PET-OMat-S (machine-learned potential) gives HfSiC$_2$ (No. 156) (under uniaxial strain of +3% in the [1$\bar{1}$00] direction) an E$_{strain}$ of 6.421 meV/atom and a uniaxial stress (tension positive) of 5.291 GPa. GFN1-xTB (tight binding) predicts that InGaN2 (P-4m2) (-1.2% uniaxial strain along [001]) has an E$_{strain}$ of 0.464 meV/atom and a uniaxial stress (tension positive) of -0.831 GPa. r2SCAN gives CsBr$_2$F (No. 123) (+3% (001) biaxial strain) an E$_{strain}$ of 4.956 meV/atom and a mean in-plane normal stress in the tension-positive convention of 0.832 GPa. PET-MAD-S 1.6 (machine-learned potential) gives wurtzite ZnO (P63mc) (-0.5% biaxial strain in the (0001) plane) an E$_{strain}$ of 0.413 meV/atom and a mean in-plane normal stress in the tension-positive convention of -1.124 GPa. AM05 predicts that wurtzite gallium mononitride (-0.75% (0001) biaxial strain) has an E$_{strain}$ of 1.829 meV/atom and a mean in-plane normal stress in the tension-positive convention of -3.294 GPa. LAK gives galena (lead monosulfide) (No. 225) (-1.5% (001) biaxial strain) an E$_{strain}$ of 5.644 meV/atom and a mean in-plane normal stress in the tension-positive convention of -2.184 GPa. PBE+D3 predicts that cadmium diarsenide (No. 98) (ε$_{biax}$ = -2.4% in the (001) plane, all other strains zero) has an E$_{strain}$ of 7.952 meV/atom and a mean in-plane normal stress in the tension-positive convention of -2.204 GPa. r2SCAN predicts that hcp metallic silver (under uniaxial strain of +3% in the [1$\bar{1}$00] direction) (remark: doubtful) has an E$_{strain}$ of 4.719 meV/atom.